Calculated properties

compound  symmetry  method  net magnetic moment μ [μB per atom]
monoclinic Sr3Sc2N4  C2/c, monoclinic  DFT (r2SCAN)  0.00
orthorhombic BeSiAs2  Pna21, orthorhombic  r²SCAN+rVV10  0.00
cubic SrMg3ZnTe5  P213, cubic  r²SCAN+rVV10  0.00
rhombohedral MgHf(BO3)2  R-3, rhombohedral  r²SCAN+rVV10  0.00